Simulation summary

Task: estimate the r2SCAN on r2SCAN+rVV10 geometries result for a surface Rh atom (bonded to 9 Rh, and to Br of the adsorbate; 0.1 Å above the adsorbate-free surface's top heavy atom) beside intact adsorbed HBr on adsorbate-free Rh(111) (surface coverage 1.01 nm⁻²) (remark: at best metastable, as a reacted form is lower).
Answer: Bader charge on Rh in the ground state 0.00 e and q$_{Bader}$(Rh) with the core hole (hole charge included) -0.11 e